According to r²SCAN shifted to the HSE06 gap, EuF6Rh (P-1, No. 2) has a refractive index for 589 nm light polarised at an angle of 36° to the a-axis of 2.30, a refractive index n at 33° from [010] (λ = 589 nm) of 2.61 and a n (λ = 589 nm, E at 34° to c) of 3.31.

At the DFT-r2SCAN level, Sr2Ir3InSn4 (P-4m2) shows a Sr-4d N(EF) per eV per Sr atom of 0.48, an Ir-5d N(EF) per eV per Ir atom of 0.79, an In-5s N(EF) per eV per In atom of 0.047, an In-5p N(EF) per eV per In atom of 0.24, a Sn-5s N(EF) per eV per Sn atom of 0.036 and a Sn-5p N(EF) per eV per Sn atom of 0.46.

At the r²SCAN+U+rVV10 level, Br8KTi2 (P-1, No. 2) shows an effective hole mass mh parallel to [110] of 5.6 m_0.

According to DFT-r2SCAN, Ba4C2CuNaO10 (I-42m, No. 121) has a mn* parallel to the (001) plane of 0.94 m_0.

At the DFT-r2SCAN level, HfNi4Au (F-43m) shows a density of states at the Fermi level with spin-orbit coupling of 0.63 per eV per atom.

According to DFT-r2SCAN, MgPd4 (I4/m, No. 87) has a density of electronic states at εF of 0.99 per eV per atom.

At the DFT-HSE06 level, Cs2Li2O4Ti (P-1, No. 2) shows a computed energy gap of 5.58 eV.

At the DFT-r2SCAN level, Ba5Si6 (Cmmm, No. 65) shows a Ba 5p orbital occupancy per atom of 6.0, an occupied Ba 5p band center relative to the Fermi level of -14.07 eV, a Si 3p orbital occupancy per atom of 3.5 and an occupied Si 3p band center relative to the Fermi level of -2.81 eV.

At the r²SCAN+U level, AsF6NiRb (P3, No. 143) shows a size of the Ni NMR quadrupolar coupling CQ of 3.75 MHz, a highest Ni NQR frequency of 1.88 MHz, an electric field gradient Vzz at As of -9.99 ×10²¹ V/m², an arsenic electric field gradient (EFG) asymmetry parameter of 0.00, a size of the As NMR quadrupolar coupling CQ of 75.1 MHz and a highest As NQR frequency of 37.5 MHz.

At the DFT-r2SCAN level, Si64Zr (P-43m, No. 215) shows a formation energy from the elements of 0.03 eV per atom.

At the DFT-r2SCAN level, AlMn2Si (Pmmm, No. 47) shows a net spin moment of 0.00 μ_B/atom.

At the DFT-r2SCAN level, CuO12P3TiZn (R3c, No. 161) shows an elastic shear modulus of 57.5 GPa, a Young modulus of 152 GPa, a Poisson ratio (ν) of 0.32, a volumetric mass density of 3.60 g/cm³, a bulk modulus under hydrostatic loading of 144 GPa and an elastic anisotropy (universal index) of 0.25.